| crystal | system | method | remark | result |
|---|---|---|---|---|
| polar orthorhombic (Pca21) HfO2 with Eu on 12.5% of the cation sites and compensating vacancies on 3.12% of the O sites | zero stress, single Hf28Eu4O62 SQS, single domain, axis 1 ∥ long axis, axis 3 ∥ P (fluorite reference) | r2SCAN+rVV10 | - | clamped-ion term e33^(0) 0.50 C m⁻²; internal-strain contribution to the piezoelectric constant e33 -1.36 C m⁻²; clamped-ion elastic constant C33 428 GPa |
| polar orthorhombic (Pca21) ZrO2 with Cd on 9.38% of the cation sites and compensating vacancies on 4.69% of the O sites | zero stress, single Zr29Cd3O61 SQS, single domain, axis 1 ∥ long axis, axis 3 ∥ P (fluorite reference) | r2SCAN+rVV10 | the polar phase is strongly distorted | clamped-ion term e33^(0) 0.47 C m⁻²; internal-strain contribution to the piezoelectric constant e33 0.34 C m⁻²; clamped-ion elastic constant C33 415 GPa |
| polar orthorhombic (Pca21) Hf0.5Zr0.5O2 with Sr on 3.12% of the cation sites and compensating vacancies on 1.56% of the O sites | (001) layer strained biaxially by -1%, random alloy modelled by a single Zr16Hf15SrO63 SQS, no domain walls, long axis as 1 and polarization direction as 3, fluorite taken as the nonpolar reference | r2SCAN+rVV10 | - | clamped-ion term e33^(0) 0.61 C m⁻²; internal-strain contribution to the piezoelectric constant e33 -1.84 C m⁻²; clamped-ion elastic constant C33 434 GPa |
| polar orthorhombic (Pca21) Hf0.5Zr0.5O2 with Be on 3.12% of the cation sites and compensating vacancies on 1.56% of the O sites | (001) layer strained biaxially by +2%, random alloy modelled by a single Zr16Hf15BeO63 SQS, no domain walls, long axis as 1 and polarization direction as 3, fluorite taken as the nonpolar reference | r2SCAN+rVV10 | - | clamped-ion term e33^(0) 0.54 C m⁻²; internal-strain contribution to the piezoelectric constant e33 -2.45 C m⁻²; clamped-ion elastic constant C33 411 GPa |
| wz-GaN with a cation-site Gd concentration of 16.7% | (0001) film, +3% epitaxial strain, one Ga40Gd8N48 SQS supercell, single-domain state | r2SCAN+rVV10 | - | clamped-ion term e33^(0) -0.74 C m⁻²; internal-strain contribution to the piezoelectric constant e33 2.46 C m⁻²; clamped-ion elastic constant C33 360 GPa |
| polar orthorhombic (Pca21) Hf0.5Zr0.5O2 with La on 12.5% of the cation sites, Ge on 6.25% of the cation sites and compensating vacancies on 3.12% of the O sites | stress-free, one quasi-random Hf13Zr13La4Ge2O62 cell, single domain, axis 1 the long one and 3 along the polarization as counted from fluorite | r2SCAN+rVV10 | - | clamped-ion term e33^(0) 0.47 C m⁻²; internal-strain contribution to the piezoelectric constant e33 -0.96 C m⁻²; clamped-ion elastic constant C33 406 GPa |
| polar orthorhombic (Pca21) Hf0.5Zr0.5O2 with Y on 12.5% of the cation sites and compensating vacancies on 3.12% of the O sites | (001) layer strained biaxially by -2%, random alloy modelled by a single Hf14Zr14Y4O62 SQS, no domain walls, long axis as 1 and polarization direction as 3, fluorite taken as the nonpolar reference | r2SCAN+rVV10 | - | clamped-ion term e33^(0) 0.53 C m⁻²; internal-strain contribution to the piezoelectric constant e33 -0.78 C m⁻²; clamped-ion elastic constant C33 449 GPa |
| Ce-alloyed polar Pca2₁ HfO2 with Ce on 12.5% of cation sites | (001) layer strained biaxially by +2%, random alloy modelled by a single Hf28Ce4O64 SQS, no domain walls, long axis as 1 and polarization direction as 3, fluorite taken as the nonpolar reference | r2SCAN+rVV10 | - | clamped-ion term e33^(0) 0.57 C m⁻²; internal-strain contribution to the piezoelectric constant e33 -2.86 C m⁻²; clamped-ion elastic constant C33 415 GPa |
| wurtzite AlN with Mg on 8.33% of the cation sites and Hf on 8.33% of the cation sites | (0001) film at +1% biaxial strain, one quasi-random Al40Mg4Hf4N48 cell, single domain | r2SCAN+rVV10 | - | clamped-ion term e33^(0) -0.38 C m⁻²; internal-strain contribution to the piezoelectric constant e33 2.53 C m⁻²; clamped-ion elastic constant C33 414 GPa |
| polar orthorhombic (Pca21) Hf0.5Zr0.5O2 with Y on 6.25% of the cation sites, Ge on 3.12% of the cation sites and compensating vacancies on 1.56% of the O sites | stress-free, one quasi-random Zr15Hf14Y2GeO63 cell, single domain, axis 1 the long one and 3 along the polarization as counted from fluorite | r2SCAN+rVV10 | functionals disagree widely | clamped-ion term e33^(0) 0.58 C m⁻²; internal-strain contribution to the piezoelectric constant e33 -1.76 C m⁻² |
| ZrO2:(Lu,Nb) in the polar Pca2₁ phase, on 3.12% and 3.12% of cation sites respectively | zero stress, single Zr30LuNbO64 SQS, single domain, axis 1 ∥ long axis, axis 3 ∥ P (fluorite reference) | r2SCAN+rVV10 | - | clamped-ion term e33^(0) 0.66 C m⁻²; internal-strain contribution to the piezoelectric constant e33 -2.33 C m⁻²; clamped-ion elastic constant C33 422 GPa |
| wurtzite-type AlN with lithium substituted on 8.33% and phosphorus on 8.33% of the cation sites | fully relaxed, single Al40Li4P4N48 SQS, single domain | r2SCAN+rVV10 | - | clamped-ion term e33^(0) -0.38 C m⁻²; internal-strain contribution to the piezoelectric constant e33 1.66 C m⁻²; clamped-ion elastic constant C33 462 GPa |
| polar orthorhombic (Pca21) HfO2 with Lu on 6.25% of the cation sites and compensating vacancies on 1.56% of the O sites | zero stress, single Hf30Lu2O63 SQS, single domain, axis 1 ∥ long axis, axis 3 ∥ P (fluorite reference) | r2SCAN+rVV10 | - | clamped-ion term e33^(0) 0.58 C m⁻²; internal-strain contribution to the piezoelectric constant e33 -1.86 C m⁻²; clamped-ion elastic constant C33 446 GPa |
| polar orthorhombic (Pca21) ZrO2 with Ce on 6.25% of the cation sites | (111) film at -2% biaxial strain, one quasi-random Zr30Ce2O64 cell, single domain, axis 1 the long one and 3 along the polarization as counted from fluorite | r2SCAN+rVV10 | - | clamped-ion term e33^(0) 0.67 C m⁻²; internal-strain contribution to the piezoelectric constant e33 -2.97 C m⁻²; clamped-ion elastic constant C33 438 GPa |
| wurtzite-structure Al0.75Sc0.25N with 6.25% cation-site occupancy by hafnium and 2.08% charge-compensating metal-site vacancies | (0001) film, 0% epitaxial strain, one Al32Sc12Hf3N48 SQS supercell, single-domain state | r2SCAN+rVV10 | - | clamped-ion term e33^(0) -0.42 C m⁻²; internal-strain contribution to the piezoelectric constant e33 3.13 C m⁻²; clamped-ion elastic constant C33 378 GPa |
| wurtzite-structure AlN with 6.25% cation-site occupancy by hafnium and 2.08% charge-compensating metal-site vacancies | (0001) film, -2% epitaxial strain, one Al44Hf3N48 SQS supercell, single-domain state | r2SCAN+rVV10 | - | clamped-ion term e33^(0) -0.55 C m⁻²; internal-strain contribution to the piezoelectric constant e33 1.84 C m⁻²; clamped-ion elastic constant C33 494 GPa |
| wurtzite-type AlN with calcium substituted on 25% and zirconium on 25% of the cation sites | fully relaxed, single Al24Ca12Zr12N48 SQS, single domain | r2SCAN+rVV10 | - | clamped-ion term e33^(0) -0.49 C m⁻²; internal-strain contribution to the piezoelectric constant e33 3.37 C m⁻²; clamped-ion elastic constant C33 320 GPa |
| wurtzite-structure GaN with 6.25% cation-site occupancy by hafnium and 2.08% charge-compensating metal-site vacancies | fully relaxed, single Ga44Hf3N48 SQS, single domain | r2SCAN+rVV10 | - | clamped-ion term e33^(0) -0.86 C m⁻²; internal-strain contribution to the piezoelectric constant e33 1.79 C m⁻²; clamped-ion elastic constant C33 442 GPa |
| wz-GaN with a cation-site B concentration of 4.17% | (0001) film, -2% epitaxial strain, one Ga46B2N48 SQS supercell, single-domain state | r2SCAN+rVV10 | - | clamped-ion term e33^(0) -0.93 C m⁻²; internal-strain contribution to the piezoelectric constant e33 1.43 C m⁻²; clamped-ion elastic constant C33 516 GPa |
| polar orthorhombic (Pca21) ZrO2 with Mg on 6.25% of the cation sites and compensating vacancies on 3.12% of the O sites | zero stress, single Zr30Mg2O62 SQS, single domain, axis 1 ∥ long axis, axis 3 ∥ P (fluorite reference) | r2SCAN+rVV10 | - | clamped-ion term e33^(0) 0.53 C m⁻²; internal-strain contribution to the piezoelectric constant e33 -1.17 C m⁻²; clamped-ion elastic constant C33 427 GPa |
| wurtzite AlN with Be on 4.17% of the cation sites and Zr on 4.17% of the cation sites | stress-free, one quasi-random Al44Be2Zr2N48 cell, single domain | r2SCAN+rVV10 | - | clamped-ion term e33^(0) -0.48 C m⁻²; internal-strain contribution to the piezoelectric constant e33 2.14 C m⁻²; clamped-ion elastic constant C33 459 GPa |
| wz-ZnO with a cation-site Mg concentration of 25% | fully relaxed, single Zn36Mg12O48 SQS, single domain | r2SCAN+rVV10 | - | clamped-ion term e33^(0) -0.54 C m⁻²; internal-strain contribution to the piezoelectric constant e33 1.95 C m⁻²; clamped-ion elastic constant C33 299 GPa |
| polar orthorhombic ZrO2 containing Si on 3.12% of cation sites and uncompensated V_O on 3.12% of O sites | zero stress, single Zr31SiO62 SQS, single domain, axis 1 ∥ long axis, axis 3 ∥ P (fluorite reference) | r2SCAN+rVV10 | - | clamped-ion term e33^(0) 0.61 C m⁻²; internal-strain contribution to the piezoelectric constant e33 -2.62 C m⁻²; clamped-ion elastic constant C33 414 GPa |
| Al,Sc-codoped polar orthorhombic (Pca2_1) Hf0.5Zr0.5O2 with Al on 6.25% and Sc on 6.25% of the cation sites and compensating vacancies on 3.12% of the O sites | zero stress, single Hf14Zr14Al2Sc2O62 SQS, single domain, axis 1 ∥ long axis, axis 3 ∥ P (fluorite reference) | r2SCAN+rVV10 | a more distorted form of the stress-free polar phase is lower | clamped-ion term e33^(0) 0.57 C m⁻²; internal-strain contribution to the piezoelectric constant e33 -2.61 C m⁻²; clamped-ion elastic constant C33 439 GPa |
| polar orthorhombic (Pca21) ZrO2 with Y on 6.25% of the cation sites and compensating vacancies on 1.56% of the O sites, with the dopants filling adjacent cation planes in turn, normal to the polar phase's b axis | stress-free, Zr30Y2O63 cell, single domain, axis 1 the long one and 3 along the polarization as counted from fluorite | r2SCAN+rVV10 | - | clamped-ion term e33^(0) 0.60 C m⁻²; internal-strain contribution to the piezoelectric constant e33 -2.33 C m⁻²; clamped-ion elastic constant C33 415 GPa |
| wz-AlN with a cation-site In concentration of 41.7% | fully relaxed, single Al28In20N48 SQS, single domain | r2SCAN+rVV10 | - | clamped-ion term e33^(0) -0.63 C m⁻²; internal-strain contribution to the piezoelectric constant e33 1.92 C m⁻²; clamped-ion elastic constant C33 408 GPa |
| Hf0.5Zr0.5O2:(Al,Nb) in the polar Pca2₁ phase, on 12.5% and 12.5% of cation sites respectively | zero stress, single Hf12Zr12Al4Nb4O64 SQS, single domain, axis 1 ∥ long axis, axis 3 ∥ P (fluorite reference) | r2SCAN+rVV10 | functionals disagree widely | clamped-ion term e33^(0) 0.53 C m⁻²; internal-strain contribution to the piezoelectric constant e33 -2.59 C m⁻² |
| polar orthorhombic (Pca21) ZrO2 with Y on 6.25% of the cation sites and F on 3.12% of the anion sites | zero stress, single Zr30Y2O62F2 SQS, single domain, axis 1 ∥ long axis, axis 3 ∥ P (fluorite reference) | r2SCAN+rVV10 | - | clamped-ion term e33^(0) 0.62 C m⁻²; internal-strain contribution to the piezoelectric constant e33 -2.18 C m⁻²; clamped-ion elastic constant C33 412 GPa |
| wz-AlN with a cation-site Lu concentration of 16.7% | (0001) film, +1% epitaxial strain, one Al40Lu8N48 SQS supercell, single-domain state | r2SCAN+rVV10 | - | clamped-ion term e33^(0) -0.41 C m⁻²; internal-strain contribution to the piezoelectric constant e33 2.51 C m⁻²; clamped-ion elastic constant C33 401 GPa |
| La,Si-codoped polar orthorhombic (Pca2_1) Hf0.5Zr0.5O2 with La on 6.25% and Si on 3.12% of the cation sites and compensating vacancies on 1.56% of the O sites | zero stress, single Zr15Hf14La2SiO63 SQS, single domain, axis 1 ∥ long axis, axis 3 ∥ P (fluorite reference) | r2SCAN+rVV10 | - | clamped-ion term e33^(0) 0.53 C m⁻²; internal-strain contribution to the piezoelectric constant e33 -1.63 C m⁻²; clamped-ion elastic constant C33 420 GPa |
| wurtzite ZnO with Se on 8.33% of the anion sites | stress-free, Zn48O44Se4 cell, single domain | r2SCAN+rVV10 | - | clamped-ion term e33^(0) -0.64 C m⁻²; internal-strain contribution to the piezoelectric constant e33 1.91 C m⁻²; clamped-ion elastic constant C33 297 GPa |
| Ti-alloyed polar Pca2₁ Hf0.5Zr0.5O2 with Ti on 6.25% of cation sites | (111) layer strained biaxially by -1%, random alloy modelled by a single Hf15Zr15Ti2O64 SQS, no domain walls, long axis as 1 and polarization direction as 3, fluorite taken as the nonpolar reference | r2SCAN+rVV10 | - | clamped-ion term e33^(0) 0.66 C m⁻²; internal-strain contribution to the piezoelectric constant e33 -2.44 C m⁻²; clamped-ion elastic constant C33 449 GPa |